Simulation summary

With PBEsol, we obtain for InZnPSe in R3m, no. 160 an arithmetic mean of the Voigt and Reuss shear moduli of 29.35 GPa, an E_VRH of 76.45 GPa, a second-order elastic constant C11 of 111.1 GPa, a second-order elastic constant C12 of 44.93 GPa, a second-order elastic constant C13 of 37.64 GPa and a second-order elastic constant C33 of 118.0 GPa.
With PET-OMat-S (machine-learned potential), we obtain for InCuCa in P-62m, no. 189 an arithmetic mean of the Voigt and Reuss shear moduli of 23.76 GPa, an E_VRH of 61.37 GPa, a second-order elastic constant C11 of 81.12 GPa, a second-order elastic constant C12 of 27.10 GPa, a second-order elastic constant C13 of 41.86 GPa and a second-order elastic constant C33 of 58.41 GPa.
With SevenNet-0 (machine-learned potential), we obtain for YGeBi in Cmcm an arithmetic mean of the Voigt and Reuss shear moduli of 15.03 GPa, an E_VRH of 41.00 GPa, a Poisson's ratio (Voigt–Reuss–Hill average) of 0.364, a vL (polycrystal) of 3.005 km s⁻¹, an aggregate shear-wave velocity VS of 1.389 km s⁻¹ and a Debye temperature (elastic) of 156.6 K.
With PET-OMat-S (machine-learned potential), we obtain for AlInZr2 in Pmmm, no. 47 an arithmetic mean of the Voigt and Reuss shear moduli of 43.15 GPa, an E_VRH of 112.4 GPa, a Poisson's ratio (Voigt–Reuss–Hill average) of 0.303, a vL (polycrystal) of 4.853 km s⁻¹, an aggregate shear-wave velocity VS of 2.581 km s⁻¹ and a Debye temperature (elastic) of 312.3 K.
With PBEsol, we obtain for Ba2HgSbBi in Cmc2_1, no. 36 an arithmetic mean of the Voigt and Reuss shear moduli of 14.95 GPa, an E_VRH of 38.45 GPa, a Poisson's ratio (Voigt–Reuss–Hill average) of 0.286, a vL (polycrystal) of 2.635 km s⁻¹, an aggregate shear-wave velocity VS of 1.442 km s⁻¹ and a Debye temperature (elastic) of 143.4 K.
With PBEsol, we obtain for CaSrF2 in R-3m, no. 166 an arithmetic mean of the Voigt and Reuss shear moduli of 21.33 GPa, an E_VRH of 55.31 GPa, a second-order elastic constant C11 of 74.56 GPa, a second-order elastic constant C12 of 31.41 GPa, a second-order elastic constant C13 of 29.75 GPa and a second-order elastic constant C33 of 77.52 GPa.
Calculations on ScGa2CrO6 in R3 with PET-OMat-S (machine-learned potential) yield an arithmetic mean of the Voigt and Reuss shear moduli of 80.90 GPa, an E_VRH of 211.2 GPa, a second-order elastic constant C11 of 318.2 GPa, a second-order elastic constant C12 of 148.9 GPa, a second-order elastic constant C13 of 113.2 GPa and a second-order elastic constant C33 of 259.7 GPa.
With EAM (force field), we obtain for Ni2CuAl4 in R3m (remark: doubtful: it relaxed to a cell whose proportions differ from the given one's by over 8%) an arithmetic mean of the Voigt and Reuss shear moduli of 32.80 GPa, an E_VRH of 86.95 GPa, a second-order elastic constant C11 of 127.2 GPa, a second-order elastic constant C12 of 59.17 GPa, a second-order elastic constant C13 of 55.89 GPa and a second-order elastic constant C33 of 152.9 GPa.
With PET-MAD-S 1.6 (machine-learned potential), we obtain for InZn2PN4 in Pmn2_1, no. 31 an arithmetic mean of the Voigt and Reuss shear moduli of 85.42 GPa, an E_VRH of 220.3 GPa, a Poisson's ratio (Voigt–Reuss–Hill average) of 0.290, a vL (polycrystal) of 6.937 km s⁻¹, an aggregate shear-wave velocity VS of 3.775 km s⁻¹ and a Debye temperature (elastic) of 555.2 K.
Calculations on Ni3Co5Fe2 in P3m1, no. 156 with EAM (force field) yield an arithmetic mean of the Voigt and Reuss shear moduli of 58.91 GPa, an E_VRH of 157.8 GPa, a second-order elastic constant C11 of 251.9 GPa, a second-order elastic constant C12 of 153.8 GPa, a second-order elastic constant C13 of 91.57 GPa and a second-order elastic constant C33 of 298.6 GPa.
With PBEsol, we obtain for ZnPb3STe3 in Amm2, no. 38 an arithmetic mean of the Voigt and Reuss shear moduli of 16.85 GPa, an E_VRH of 43.74 GPa, a Poisson's ratio (Voigt–Reuss–Hill average) of 0.298, a vL (polycrystal) of 2.815 km s⁻¹ and an aggregate shear-wave velocity VS of 1.509 km s⁻¹.
With SevenNet-0 (machine-learned potential), we obtain for CrZn3Ir5 in Imm2 an arithmetic mean of the Voigt and Reuss shear moduli of 32.86 GPa, an E_VRH of 93.25 GPa, a frequency of the highest optical mode at Γ in the computed cell of 212.8 1/cm, an alloy formation enthalpy from the I4/mmm parent compounds CrIr8 and CrZn8 of -36.05 meV atom⁻¹, a Poisson's ratio (Voigt–Reuss–Hill average) of 0.419 and a vL (polycrystal) of 3.845 km s⁻¹.
Calculations on ZrNiSi in Imm2 with PET-OMat-S (machine-learned potential) yield an arithmetic mean of the Voigt and Reuss shear moduli of 96.98 GPa, an E_VRH of 240.2 GPa, a Poisson's ratio (Voigt–Reuss–Hill average) of 0.238, a vL (polycrystal) of 6.583 km s⁻¹, an aggregate shear-wave velocity VS of 3.858 km s⁻¹ and a Debye temperature (elastic) of 515.0 K.
With EAM (force field), we obtain for NiPdCo2 in P-6m2, no. 187 an arithmetic mean of the Voigt and Reuss shear moduli of 60.69 GPa, an E_VRH of 163.0 GPa, a second-order elastic constant C11 of 254.3 GPa, a second-order elastic constant C12 of 145.9 GPa, a second-order elastic constant C13 of 115.2 GPa and a second-order elastic constant C33 of 294.1 GPa.
With PET-OMat-S (machine-learned potential), we obtain for Sn2In3IrLa3 in P-62m, no. 189 an arithmetic mean of the Voigt and Reuss shear moduli of 33.13 GPa, an E_VRH of 83.77 GPa, a second-order elastic constant C11 of 89.89 GPa, a second-order elastic constant C12 of 39.97 GPa, a second-order elastic constant C13 of 41.42 GPa and a second-order elastic constant C33 of 110.8 GPa.
With PET-OMat-S (machine-learned potential), we obtain for Ru2Co5 in R-3m an arithmetic mean of the Voigt and Reuss shear moduli of 108.1 GPa, an E_VRH of 276.9 GPa, a second-order elastic constant C11 of 399.6 GPa, a second-order elastic constant C12 of 149.9 GPa, a second-order elastic constant C13 of 100.5 GPa and a second-order elastic constant C33 of 392.2 GPa.
With MACE-MPA-0 (machine-learned potential), we obtain for Mo2Ti3Ta in P4/mmm, no. 123 an arithmetic mean of the Voigt and Reuss shear moduli of 34.28 GPa, an E_VRH of 94.62 GPa, a second-order elastic constant C11 of 218.8 GPa, a second-order elastic constant C12 of 89.90 GPa, a second-order elastic constant C13 of 90.19 GPa and a second-order elastic constant C33 of 205.3 GPa.
With PET-OMAD-S (machine-learned potential), we obtain for MgHgTe2 in Pmn21 an arithmetic mean of the Voigt and Reuss shear moduli of 8.68 GPa, an E_VRH of 24.13 GPa, a Poisson's ratio (Voigt–Reuss–Hill average) of 0.391, a vL (polycrystal) of 2.868 km s⁻¹, an aggregate shear-wave velocity VS of 1.216 km s⁻¹ and a Debye temperature (elastic) of 126.4 K.
With MACE-MPA-0 (machine-learned potential), we obtain for Cu10ZrHf5 in I4mm, no. 107 an arithmetic mean of the Voigt and Reuss shear moduli of 40.26 GPa, an E_VRH of 108.7 GPa, a frequency of the highest optical mode at Γ in the computed cell of 171.5 1/cm, an alloy formation enthalpy from the P4/mmm parent compounds Zr3Cu5 and Hf3Cu5 of -1.111 meV atom⁻¹, a Poisson's ratio (Voigt–Reuss–Hill average) of 0.350 and a vL (polycrystal) of 4.036 km s⁻¹.
With SevenNet-l3i5 (machine-learned potential), we obtain for Y4ScSe4 in I4/m an arithmetic mean of the Voigt and Reuss shear moduli of 31.71 GPa, an E_VRH of 82.81 GPa, a second-order elastic constant C11 of 134.5 GPa, a second-order elastic constant C12 of 46.32 GPa, a second-order elastic constant C13 of 26.42 GPa and a second-order elastic constant C33 of 173.9 GPa.
With PET-MAD-S 1.6 (machine-learned potential), we obtain for AuNa5BrCl3 in Cm, no. 8 an arithmetic mean of the Voigt and Reuss shear moduli of 13.66 GPa, an E_VRH of 34.56 GPa, a frequency of the highest optical mode at Γ in the computed cell of 204.2 1/cm, an alloy formation enthalpy from the C2/m parent compounds Na5AuCl4 and Na5AuBr4 of 2.752 meV atom⁻¹, a Poisson's ratio (Voigt–Reuss–Hill average) of 0.265 and a vL (polycrystal) of 3.494 km s⁻¹.
Calculations on PtRu4 in P6_3/mmc, no. 194 with SevenNet-l3i5 (machine-learned potential) yield an arithmetic mean of the Voigt and Reuss shear moduli of 71.40 GPa, an E_VRH of 198.2 GPa, a second-order elastic constant C11 of 379.2 GPa, a second-order elastic constant C12 of 247.6 GPa, a second-order elastic constant C13 of 242.3 GPa and a second-order elastic constant C33 of 437.1 GPa.
Calculations on Pd6Ag7Hg in C2 with PET-MAD-S 1.6 (machine-learned potential) yield an arithmetic mean of the Voigt and Reuss shear moduli of 38.16 GPa, an E_VRH of 103.0 GPa, a frequency of the highest optical mode at Γ in the computed cell of 185.2 1/cm, a Poisson's ratio (Voigt–Reuss–Hill average) of 0.350, a vL (polycrystal) of 3.799 km s⁻¹ and an aggregate shear-wave velocity VS of 1.824 km s⁻¹.
With PET-OMat-S (machine-learned potential), we obtain for AlGaCu in P4/nmm, no. 129 an arithmetic mean of the Voigt and Reuss shear moduli of 31.70 GPa, an E_VRH of 84.56 GPa, a second-order elastic constant C11 of 131.8 GPa, a second-order elastic constant C12 of 55.80 GPa, a second-order elastic constant C13 of 67.47 GPa and a second-order elastic constant C33 of 117.6 GPa.
Calculations on GaHgZnAgS2Se2 in Cm, no. 8 with SevenNet-0 (machine-learned potential) yield an arithmetic mean of the Voigt and Reuss shear moduli of 14.32 GPa, an E_VRH of 38.96 GPa, a frequency of the highest optical mode at Γ in the computed cell of 320.4 1/cm, an alloy formation enthalpy from the Cm parent compounds AgHg2GaS2Se2 and AgZn2GaS2Se2 of 5.229 meV atom⁻¹, a Poisson's ratio (Voigt–Reuss–Hill average) of 0.360 and a vL (polycrystal) of 3.416 km s⁻¹.
Calculations on Al2CuAu7 in I4/mmm, no. 139 with PET-OMAD-S (machine-learned potential) (remark: doubtful: it relaxed to a cell whose proportions differ from the given one's by over 8%) yield an arithmetic mean of the Voigt and Reuss shear moduli of 18.94 GPa, an E_VRH of 54.19 GPa, a second-order elastic constant C11 of 154.6 GPa, a second-order elastic constant C12 of 118.8 GPa, a second-order elastic constant C13 of 125.0 GPa and a second-order elastic constant C33 of 130.8 GPa.
With r2SCAN, we obtain for Ca4As7P in Cm, no. 8 an arithmetic mean of the Voigt and Reuss shear moduli of 32.52 GPa, an E_VRH of 80.57 GPa, an alloy formation enthalpy from the P21/m parent compounds CaAs2 and CaP2 of 5.926 meV atom⁻¹, a Poisson's ratio (Voigt–Reuss–Hill average) of 0.239, a vL (polycrystal) of 4.665 km s⁻¹ and an aggregate shear-wave velocity VS of 2.732 km s⁻¹.
Calculations on Pd3Fr2Te4 in Fmmm, no. 69 with PET-MAD-S 1.6 (machine-learned potential) yield an arithmetic mean of the Voigt and Reuss shear moduli of 7.60 GPa, an E_VRH of 19.89 GPa, a Poisson's ratio (Voigt–Reuss–Hill average) of 0.308, a vL (polycrystal) of 2.041 km s⁻¹, an aggregate shear-wave velocity VS of 1.076 km s⁻¹ and a Debye temperature (elastic) of 108.6 K.
With PET-OMat-S (machine-learned potential), we obtain for Ni8Co3 in C2/m, no. 12 an arithmetic mean of the Voigt and Reuss shear moduli of 96.50 GPa, an E_VRH of 248.4 GPa, a Poisson's ratio (Voigt–Reuss–Hill average) of 0.287, a vL (polycrystal) of 5.976 km s⁻¹, an aggregate shear-wave velocity VS of 3.266 km s⁻¹ and a Debye temperature (elastic) of 490.8 K.
With PET-OMat-S (machine-learned potential), we obtain for K2CaBr4 in C2/m an arithmetic mean of the Voigt and Reuss shear moduli of 7.12 GPa, an E_VRH of 17.98 GPa, a Poisson's ratio (Voigt–Reuss–Hill average) of 0.262, a vL (polycrystal) of 2.753 km s⁻¹, an aggregate shear-wave velocity VS of 1.562 km s⁻¹ and a Debye temperature (elastic) of 157.2 K.
Calculations on Ba3IrO7 in P4/mbm with SevenNet-0 (machine-learned potential) yield an arithmetic mean of the Voigt and Reuss shear moduli of 22.43 GPa, an E_VRH of 60.62 GPa, a second-order elastic constant C11 of 74.78 GPa, a second-order elastic constant C12 of 62.05 GPa, a second-order elastic constant C13 of 57.10 GPa and a second-order elastic constant C33 of 120.3 GPa.
With MACE-MPA-0 (machine-learned potential), we obtain for FeMn3BC3 in Pm, no. 6 an arithmetic mean of the Voigt and Reuss shear moduli of 96.24 GPa, an E_VRH of 246.7 GPa, a frequency of the highest optical mode at Γ in the computed cell of 639.1 1/cm, a Poisson's ratio (Voigt–Reuss–Hill average) of 0.281, a vL (polycrystal) of 6.737 km s⁻¹ and an aggregate shear-wave velocity VS of 3.716 km s⁻¹.